First-principles data

Formula, Space group, experiment, Theory, Remark, Result
Zr2CuGa2, C2/m, -, r2SCAN, -, R(450 nm) 43 %; R(550 nm) 46 %; R(633 nm) 49 %; R(650 nm) 50 %
FeCo6Al5, Cmmm, -, r2SCAN, -, shear modulus of elasticity 121 GPa; modulus of elasticity in tension 296 GPa; Poisson coefficient 0.23; volumetric mass density 6.60 g/cm^3; bulk modulus −V(∂P/∂V) 180 GPa; elastic anisotropy index Aᵁ 0.59
C3H5N7O5, P2_1, -, r2SCAN+rVV10, -, ΔE(VB1–VB2) 0.00 eV
MnNi4Pt, F-43m, -, r2SCAN, -, mean net atomic charge of Mn from Bader analysis 0.94 e; mean net atomic charge of Ni from Bader analysis -0.05 e; mean net atomic charge of Pt from Bader analysis -0.74 e
AuGa2Te4, P-42m, -, r2SCAN+rVV10, -, N(EF) with SOC 0.42 per eV per atom
Mg5Pd4Al4, I4/m, -, r2SCAN, "metallic, and in good metals electrons carry most of the heat", "ratio of bulk modulus to shear modulus 3.04; longitudinal wave velocity 5.06 km/s; shear-wave speed cs 2.42 km/s; Debye sound velocity vD 2.72 km/s; Debye temperature 314 K; κph,min 0.83 W/m·K"
Nb5Ru6Sb, Immm, -, r2SCAN, -, dNN(Ru–Sb) 2.65 angstrom; dNN(Nb–Ru) 2.66 angstrom
NbRh4Pt4, I4/mmm, -, r2SCAN, -, Drude plasma frequency 5.38 eV; square root of the mean-square Fermi velocity 4.49 ×10⁵ m/s; ρλ 8.05 ×10⁻¹⁶ Ω m²; lowest plasma frequency ωp 5.35 eV; largest principal plasma frequency 5.45 eV; ρλ along the most favorable axis 7.65 ×10⁻¹⁶ Ω m²
Rb2SrZn2S4, C2/m, -, r2SCAN+rVV10, -, density-of-states mass of conduction electrons 0.31 m_e; effective density of states for electrons at T = 300 K 4.3e+18 cm⁻³; E_CB2 − E_CB1 0.49 eV; effective mass of holes 1.2 m_e; valence-band density-of-states effective mass 2.8 m_e; valence band effective density of states Nv at 300 K 1.2e+20 cm⁻³
LaMg2Ge2, I4/mmm, -, r2SCAN, -, "number of 5d electrons per lanthanum atom in filled states 2.3; lanthanum 5d band centre (filled states only, Fermi level at zero) -2.12 eV; number of 4f electrons per lanthanum atom in filled states 0.2; lanthanum 4f band centre (filled states only, Fermi level at zero) -1.37 eV; number of 4s electrons per germanium atom in filled states 1.5; germanium 4s band centre (filled states only, Fermi level at zero) -8.62 eV"
Ba4Si23, Pm-3n, "Debye temperature 370 K (clathrate type-I, calorimetric, heat capacity)", r2SCAN, "metallic, and in good metals electrons carry most of the heat", "ratio of bulk modulus to shear modulus 1.87; longitudinal wave velocity 6.24 km/s; shear-wave speed cs 3.49 km/s; Debye sound velocity vD 3.88 km/s; Debye temperature 422 K; κph,min 0.98 W/m·K"
PdSn6Bi2, P-62m, -, r2SCAN+rVV10, -, E_f 0.00 eV/atom